DFT results

According to RPBE//rev-vdW-DF2, IrO(CH$_{2}$CHCHCH$_{2}$)* dissociation to Ir(CH$_{2}$CHCHCH$_{2}$)* + O* at the (211) surface of iridium has a forward barrier E$_{a}$,fwd, referenced to the adsorbed reactant of 0.49 eV.
At the RPBE//rev-vdW-DF2 level, the surface reaction CHC_ads → C2_ads + H_ads on C54-type TiSi$_{2}$(131) terminated by both Si and Ti atoms (axis convention a < b < c) shows a forward barrier E$_{a}$,fwd, referenced to the adsorbed reactant of 1.00 eV.
According to rev-vdW-DF2, the reaction CF2C(OH)CHC(CF3)OH* → CF3C(O)CHC(CF2)OH* + H* on Al/Cu-terminated η2-CuAl(001) (axes b < c < a) (remark: this method missed its lab check) has a forward barrier E$_{a}$,fwd, referenced to the adsorbed reactant of 0.68 eV and a transition-state energy referenced to the vapor-phase reactant of -1.66 eV.
According to optB88-vdW//rev-vdW-DF2, the reaction Ru(Me-amd)2(CO)2* → Ru(CH3NC(CH3)NCH2)(Me-amd)(CO)2* + H* on Al-terminated RuAl(100) precovered with 2.5 CH3 per nm² (1.61 nm² cell, Me-amd: N,N'-dimethylacetamidinate) (remark: the same calculation in rev-vdW-DF2 missed its lab check on clean surfaces' barriers; the barrier may be far too high, as the path may not begin at the reactant's lowest pose) has a forward barrier E$_{a}$,fwd, referenced to the adsorbed reactant of 1.71 eV.
According to r²SCAN+rVV10//rev-vdW-DF2, the reaction Si2H6* → 2 SiH3* on Si-terminated MnP-type RhSi(011) (axes b < a < c) precovered with 12.6 Si per nm² (1.58 nm² cell) (remark: the same calculation in rev-vdW-DF2 missed its lab check on clean surfaces' barriers; the search may have missed a lower arrangement of the layer) has a forward barrier E$_{a}$,fwd, referenced to the adsorbed reactant of 0.76 eV, a reverse barrier height, E$_{b}$,rev, from products at infinite separation on the surface of 1.94 eV and a transition-state energy referenced to the vapor-phase reactant of 0.34 eV.
At the optB88-vdW//rev-vdW-DF2 level, the reaction Ni(iPr-dad)2* → Ni(iPr-dad)* + iPr-dad* on Al/Ni-terminated NiAl(110) precovered with 0.6 iPr-dad per nm² (1.64 nm² cell, iPr-dad: 1,4-diisopropyl-1,4-diazabutadiene) (remark: the same calculation in rev-vdW-DF2 missed its lab check on clean surfaces' barriers; the path may rise further; only an estimate, as no saddle converged) shows a forward barrier E$_{a}$,fwd, referenced to the adsorbed reactant of 1.20 eV.
At the rev-vdW-DF2 level, CHCHCHCHCHCHO* dissociation to CHCHCCHCHCHO* + H* at the (100) surface of rhodium (remark: this method missed its lab check) shows a forward barrier E$_{a}$,fwd, referenced to the adsorbed reactant of 0.49 eV.
According to optB88-vdW//rev-vdW-DF2, the reaction Ru(cymene)(chd)* → Ru(cymene)* + chd* on Ru(0001) precovered with 3.8 NH per nm² (1.59 nm² cell, chd: 1,3-cyclohexadiene, cymene: p-cymene) (remark: the same calculation in rev-vdW-DF2 missed its lab check on clean surfaces' barriers; the path may rise further; only an estimate, as no saddle converged) has a forward barrier E$_{a}$,fwd, referenced to the adsorbed reactant of 1.49 eV.
At the RPBE//rev-vdW-DF2 level, AlH(CH$_{3}$)$_{2}$* → AlH(CH$_{3}$)* + CH$_{3}$* on Cl-precovered, Al-terminated Al$_{3}$Ti(110) (10.0 Cl/nm²) (1.4 nm² cell) (remark: the surface itself rearranges; an adsorbed state may be short-lived; the layer has a lower arrangement that the search missed; may include a further rebuilding of the surface; only an estimate, as no saddle converged) shows a forward barrier E$_{a}$,fwd, referenced to the adsorbed reactant of 1.38 eV.
According to r²SCAN+rVV10//rev-vdW-DF2, conversion of surface-bound Mo((CH$_{3}$)$_{3}$CN)2Cl$_{2}$ into Mo(CH$_{3}$C(CH$_{2}$)(CH$_{3}$)N)((CH$_{3}$)$_{3}$CN)Cl$_{2}$* and an adsorbed H atom on a (110) molybdenum surface with 11.4 coadsorbed O atoms per nm² (1.75 nm² cell) (remark: the same calculation in rev-vdW-DF2 missed its lab check on clean surfaces' barriers; the layer rearranges into a higher form than its reference, and a lower one may exist; it may split as it lands; the layer has a lower arrangement that the search missed; the barrier may be too high, as the path starts above the reactants' lowest state) has a forward barrier E$_{a}$,fwd, referenced to the adsorbed reactant of 1.72 eV.
According to optB88-vdW//rev-vdW-DF2, the reaction AlI3* → AlI2* + I* on Al-terminated γ-TiAl(110) precovered with 17.5 F per nm² (1.37 nm² cell) (remark: the same calculation in rev-vdW-DF2 missed its lab check on clean surfaces' barriers; the surface itself rearranges; the layer rearranges into a higher form than its reference, and a lower one may exist; it may split as it lands; the layer has a lower arrangement that the search missed; the layer rearranges into a lower form than its reference; the search may have missed a lower arrangement of the layer; may include a further rebuilding of the surface; the path may rise further; only an estimate, as no saddle converged) has a forward barrier E$_{a}$,fwd, referenced to the adsorbed reactant of 0.54 eV.
At the optB88-vdW//rev-vdW-DF2 level, the reaction CH3CH2O* → CH3CHO* + H* on Ni(111) (remark: the same calculation in rev-vdW-DF2 missed its lab check) shows a forward barrier E$_{a}$,fwd, referenced to the adsorbed reactant of 0.95 eV.
According to optB88-vdW//rev-vdW-DF2, SiH$_{3}$Cl* scission to SiH$_{3}$* + Cl* on Si-terminated IrSi (011) (axis convention b < a < c) precovered by 19.1 Ir nm⁻² (1.57 nm² cell) (remark: the same calculation in rev-vdW-DF2 missed its lab check on clean surfaces' barriers; it may split as it lands; the path may rise further; only an estimate, as no saddle converged; a reactant or product has no intact minimum; further bonds break past the saddle) has a forward barrier E$_{a}$,fwd, referenced to the adsorbed reactant of 0.21 eV.
At the rev-vdW-DF2 level, the reaction Ru(cyclo[C(CHCH3)CHCHCHCH])* → Ru* + cyclo[C(CHCH3)CHCHCHCH]* on Ru/Si-terminated CsCl-type RuSi(110) precovered with 12.3 Si per nm² (0.97 nm² cell) (remark: this method missed its lab check on clean surfaces' barriers; the surface itself rearranges) shows a forward barrier E$_{a}$,fwd, referenced to the adsorbed reactant of 1.32 eV, a reverse barrier height, E$_{b}$,rev, from products at infinite separation on the surface of 1.36 eV and a coverage-induced shift of the transition-state energy from its clean-surface value, both relative to the gas phase of -1.32 eV.
At the RPBE//rev-vdW-DF2 level, the reaction HfH(NH2)CpCl2* → HfH(NH2)Cl2* + (Cp)* on Hf/N-terminated HfN(100) shows a forward barrier E$_{a}$,fwd, referenced to the adsorbed reactant of 1.01 eV.
At the rev-vdW-DF2 level, the elementary step SiH$_{3}$SiH$_{2}$* + * → SiH$_{3}$* + SiH$_{2}$* on Si-terminated Mo$_{5}$Si$_{3}$(110) (remark: this method missed its lab check) shows a forward barrier E$_{a}$,fwd, referenced to the adsorbed reactant of 0.34 eV.
At the optB88-vdW//rev-vdW-DF2 level, the reaction CH3OH* → CH2OH* + H* on Si-terminated ZrSi2(021) (axes c < a < b) (remark: the same calculation in rev-vdW-DF2 missed its lab check) shows a forward barrier E$_{a}$,fwd, referenced to the adsorbed reactant of 1.53 eV and a transition-state energy referenced to the vapor-phase reactant of 0.76 eV.
At the optB88-vdW//rev-vdW-DF2 level, the reaction Ni(EtCp)2* → Ni(EtCp)* + (EtCp)* on Ni/Si-terminated NiSi(111) precovered with 5.2 Cl per nm² (1.54 nm² cell) (remark: the same calculation in rev-vdW-DF2 missed its lab check on clean surfaces' barriers; the layer rearranges into a higher form than its reference, and a lower one may exist; the search may have missed a lower arrangement of the layer; a lower path may have been missed; DFT didn't follow the whole path; the saddle is mainly another motion than the bond's breaking) shows a forward barrier E$_{a}$,fwd, referenced to the adsorbed reactant of 1.12 eV.
At the optB88-vdW//rev-vdW-DF2 level, the reaction Sc(Me-amd)(Cp)* → Sc(Cp)* + Me-amd* on Sc/Si-terminated ScSi(010) (axes c < a < b) (Me-amd: N,N'-dimethylacetamidinate) (remark: the same calculation in rev-vdW-DF2 missed its lab check) shows a forward barrier E$_{a}$,fwd, referenced to the adsorbed reactant of 1.93 eV.
According to RPBE//rev-vdW-DF2, the reaction Al(C2H5)(Cp)* → Al(Cp)* + C2H5* on Al-terminated Ni2Al3(10-11) (remark: an adsorbate's ring lies on the surface, and has nearly left its metal; the barrier may be far too high, as the path may not begin at the reactant's lowest pose) has a forward barrier E$_{a}$,fwd, referenced to the adsorbed reactant of 0.77 eV.
At the RPBE//rev-vdW-DF2 level, the reaction CoO(EtCp)* → CoO* + (EtCp)* on Co(0001) (remark: the saddle has no imaginary mode on a rigid slab; the barrier may be far too high, as the path may not begin at the reactant's lowest pose) shows a forward barrier E$_{a}$,fwd, referenced to the adsorbed reactant of 1.68 eV.
According to rev-vdW-DF2, the reaction AlH3(N(CH3)3)* → AlH2(N(CH3)3)* + H* on Al/Ir-terminated IrAl(110) precovered with 3.9 Al per nm² (1.02 nm² cell) (remark: this method missed its lab check on clean surfaces' barriers; the surface itself rearranges; the barrier may be far too high, as the path may not begin at the reactant's lowest pose; the saddle has no imaginary mode on a rigid slab; an earlier saddle may be higher) has a forward barrier E$_{a}$,fwd, referenced to the adsorbed reactant of 0.31 eV.
At the optB88-vdW//rev-vdW-DF2 level, Al(CH$_{3}$)Br(ads) → AlBr(ads) + CH$_{3}$(ads) on Al-terminated ZrAl3-type ZrAl$_{3}$(110) (remark: the same calculation in rev-vdW-DF2 missed its lab check) shows a forward barrier E$_{a}$,fwd, referenced to the adsorbed reactant of 0.43 eV.
At the rev-vdW-DF2 level, the reaction Si3H8* → SiH3SiH2* + SiH3* on Co/Si-terminated CoSi(100) precovered with 1.3 iPr-amd per nm² (1.56 nm² cell, iPr-amd: N,N'-diisopropylacetamidinate) (remark: this method missed its lab check on clean surfaces' barriers; an adsorbate has partly split; an adsorbed state may be short-lived; it may split as it lands) shows a forward barrier E$_{a}$,fwd, referenced to the adsorbed reactant of 0.39 eV.